{"compound": "C40 vanadium disilicide", "space_group": "P6222, no. 180", "method": "PBE", "lattice parameter a [Å]": 4.567, "unit-cell edge length c [Å]": 6.363, "theoretical density [g/cm^3]": 4.642, "average nearest-neighbor distance ⟨d_NN⟩ [Å]": 2.489, "smallest separation between any vanadium atom and another atom [Å]": 2.506, "observed": "a = 4.6, c = 6.4 Å (hexagonal), density 4.63 g/cm³ (C40)"}
{"compound": "Zr2TaCo3", "space_group": "Cm, no. 8", "method": "LDA", "remark": "doubtful: it includes the strain energy of another functional's geometry", "heat of formation [eV per atom]": -0.20}
{"compound": "chromium(III) oxychloride", "system": "atomically thin sheet", "method": "WC", "valence band maximum below the vacuum level [eV]": 5.55}
{"compound": "Zn4AlVO8", "space_group": "P2/m, no. 10", "system": "under uniaxial strain of +0.8% in the [001] direction", "method": "MACE-MPA-0 (machine-learned potential)", "cell volume per atom [Å³/atom]": 10.7}